Calculated properties

According to r²SCAN+rVV10, Li4Ge5O12 (001) (#2) (atoms: as cut) has a semi-local DFT ionization potential (IP) of 7.38 eV and an EA (semi-local DFT) of 3.49 eV.
At the r²SCAN+rVV10 level, HgGa4As4S (30-2) (#8) (against: water) (remark: a learned potential puts a cut that couldn't be used 0.06 J/m² lower) shows a semi-local DFT ionization potential (IP) of 5.28 eV and an EA (semi-local DFT) of 4.51 eV.